Simulation summary

With r2SCAN molecular dynamics, we obtain for the recoil ejection of Si from the surface of Si(111), with one CH3 on each top Si atom (kick along the outward normal to the Si atom, which has 4 Si-Si bonds to the surface and lies 3.09 Å below the highest atom, 1.15 nm² cell at 0 K, one trajectory after a recoil of 16.5 eV) a perpendicular kinetic energy E_⊥ of Si at 49.76 fs of 2.21 eV, a perpendicular kinetic energy E_⊥ of Si at 64.76 fs of 1.17 eV, a perpendicular kinetic energy E_⊥ of Si at 87.26 fs of 0.26 eV, a perpendicular kinetic energy E_⊥ of Si at 211.76 fs of 0.26 eV and a perpendicular kinetic energy E_⊥ of Si at 247.76 fs of 0.25 eV.